First-principles data

1. cubic indium antimonide (110)/orthorhombic indium oxyfluoride (011) interface: r2SCAN+rVV10 with HSE06 band edges band offset VBM(InSb) − VBM(InOF) 3.05 eV
2. trigonal discandium carbide (0001)/cubic calcium oxide (100): r2SCAN+rVV10 d_min (film–substrate) 2.30 Å, interface dipole Δ 3.49 eV
3. tetragonal rubidium tetrafluoroaluminate (100)/cubic cadmium telluride (110): r2SCAN+rVV10 W_sep 0.235 J/m², d_min (film–substrate) 2.41 Å, interface dipole Δ -0.474 eV
4. orthorhombic InGaN2 (100) [wurtzite (11-20)]/tetragonal barium tungstate (001): r2SCAN+rVV10 W_sep 1.43 J/m², d_min (film–substrate) 2.00 Å, interface dipole Δ 1.16 eV
5. hexagonal Ta2GaC (0001)/monoclinic lanthanum disilicate (011): r2SCAN+rVV10 (remark: this method failed a lab check: work of separation) W_sep 0.963 J/m²
6. Li4Hg3Sb (No. 229): r2SCAN+rVV10 magnetization M 0.00 μB/atom
7. cubic YZn (110)/tetragonal AlInAs2 (100) [zincblende (110)]: r2SCAN+rVV10 (remark: this method failed a lab check: work of separation) W_sep 1.78 J/m²
8. Mo3Hf–a-ZrO2 interface: DFT (r2SCAN) (remark: a learned potential made the glass) work function Φ of the detached electrode 3.85 eV, W_sep (unrelaxed) 3.45 J/m²
9. Pm-3m NbRh3(110) on R-3m SnSb2Te4(0001): r2SCAN+rVV10 d_min (film–substrate) 2.62 Å, interface dipole Δ -0.225 eV
10. Fm-3m PaAs(100) on Fm-3m BaO(100), fit 2: r2SCAN+rVV10 with HSE06 band edges (remark: this method failed a lab check: a barrier's change between two metals on one substrate) n-SBH -0.101 eV, p-SBH 3.33 eV
11. zinc oxide/Mg0.1875Cd0.0625Zn0.75O heterojunction, pseudomorphic on ZnO(10−10): HSE06 + SOC (remark: this method failed a lab check: barrier for holes) band offset VBM(ZnO) − VBM(Mg0.1875Cd0.0625Zn0.75O) 0.155 eV
12. orthorhombic Pd7Se4 (010)/monoclinic strontium metasilicate (11-1): r2SCAN+rVV10 d_min (film–substrate) 2.11 Å, interface dipole Δ 0.641 eV
13. hexagonal gallium nitride (10-10)/orthorhombic ScAlN2 (010) [wurtzite (10-10)] interface: r2SCAN+rVV10 with HSE06 band edges band offset VBM(GaN) − VBM(ScAlN2) 0.444 eV, band offset CBM(GaN) − CBM(ScAlN2) -0.566 eV
14. cubic lead titanate (110)/orthorhombic lanthanum gallate (100) interface: r2SCAN+rVV10 with HSE06 band edges band offset VBM(PbTiO3) − VBM(LaGaO3) 0.917 eV, band offset CBM(PbTiO3) − CBM(LaGaO3) -1.88 eV
15. cubic lithium (100)/tetragonal bismuth oxyfluoride (001): r2SCAN+rVV10 d_min (film–substrate) 1.73 Å, interface dipole Δ -0.710 eV
16. LaOCl on ZrS2: HSE06 with r2SCAN's spin-orbit shift theoretical bandgap of ZrS2 1.98 eV, theoretical bandgap of LaOCl 5.90 eV
17. hexagonal Pd2Ge (10-10)/trigonal discandium carbide (0001): r2SCAN+rVV10 W_sep 3.44 J/m², d_min (film–substrate) 2.53 Å, ΔΦ (Pd2Ge relative to Sc2C) 0.468 eV
18. Pm-3m LaAlO3(110) on P-4m2 CdZnTe2(100) [zincblende (110)]: r2SCAN+rVV10 with HSE06 band edges band offset VBM(LaAlO3) − VBM(CdZnTe2) -3.00 eV, band offset CBM(LaAlO3) − CBM(CdZnTe2) 0.341 eV
19. cubic HfMo2 (110)/cubic cadmium sulfide (110): r2SCAN+rVV10 (remark: this method failed a lab check: work of separation) W_sep 2.59 J/m²
20. cubic aluminum (110)/cubic rubidium sulfide (110) stack, lattice match 3: r2SCAN+rVV10 with HSE06 band edges (remark: this method failed a lab check: a barrier's change between two metals on one substrate) n-SBH 0.530 eV, p-SBH 2.43 eV
21. indium in contact with InGaP2 (001): DFT (r2SCAN) interfacial energy γ 0.420 J/m²
22. La3Al–a-HfO2 interface: DFT (r2SCAN) (remark: a learned potential made the glass) work function Φ of the detached electrode 2.69 eV
23. monolayer MoS2 on CoSi2(110): r2SCAN+rVV10 with HSE06 band edges (remark: this method failed a lab check: a barrier's change between two contacts, against spectra) n-SBH 0.553 eV, p-SBH 1.53 eV
24. La3Ga2Al9 (No. 71), (123)-oriented surface: DFT (r2SCAN) work function 3.80 eV